r²SCAN ΔSCF predicts that the H_{i}-O_{F} associate in cubic CaF2 (charge 0, atom: Ca with 7 F at 2.32 to 2.43 Å, 1 H at 2.33 Å and 1 O at 2.40 Å, 2.3 Å from the defect) (remark: such values missed their lab check, which had only other elements) has a Ca 2p core-level shift relative to the perfect crystal of -0.22 eV, an initial-state term of ΔE_B(Ca 2p) (defective minus perfect crystal) of -0.08 eV and a final-state term of the Ca 2p CLS (referenced to the defect-free bulk) of -0.14 eV.